We ran r2SCAN on ordered Ba$_{0.5}$Sr$_{0.5}$ZrO$_{3}$ (Imm2) (8 GPa) and found that its average electron effective mass is 0.66 m_e.
We ran PBE on ordered PbZr$_{0.5}$Ti$_{0.5}$O$_{3}$ (P4mm) (-1% uniaxial strain parallel to [100]) and found that its average electron effective mass is 0.93 m_e.
We ran r2SCAN on a 2D sheet of PtZrTiS$_{6}$ and found that its average electron effective mass is 1.26 m_e.
We ran WC on a 2D sheet of BiSb$_{5}$Te$_{9}$ (+1% uniaxial strain along the shortest lattice vector) and found that its average electron effective mass is 0.09 m_e.
We ran PBEsol on ordered Sn$_{0.25}$Si$_{0.75}$O$_{2}$ (Cmmm) and found that its average electron effective mass is 0.35 m_e.
When ZrTiO4 (Cm) (+1.6% uniaxial strain along [010], other dimensions held) is calculated with PBEsol (remark: doubtful), the average electron effective mass is 5.47 m_e.
When PbGeSi$_{4}$N$_{8}$ (R3m) is calculated with GFN1-xTB (tight binding), the average electron effective mass is 0.52 m_e.
When a 2D sheet of ordered InSe$_{0.75}$S$_{0.25}$ (in-plane ε$_{xx}$ = ε$_{yy}$ = +0.8%) is calculated with PBEsol, the average electron effective mass is 0.18 m_e.
We ran RPBE on Na$_{2}$LiS$_{3}$ (Amm2) (ε$_{biax}$ = -1% in the (001) plane) and found that its average electron effective mass is 0.33 m_e.
We ran PBE on Li3Te4VO12 (P1) (remark: doubtful) and found that its average electron effective mass is 5.49 m_e.
We ran GLLB-SC on ordered Cd$_{0.25}$Zn$_{0.75}$Se (P$\bar{4}$3m) and found that its average electron effective mass is 0.11 m_e.
When a 2D sheet of SnPt$_{2}$S$_{2}$Te$_{3}$Se (+2.4% uniaxial strain along the shortest lattice vector) is calculated with r2SCAN, the average electron effective mass is 3.83 m_e.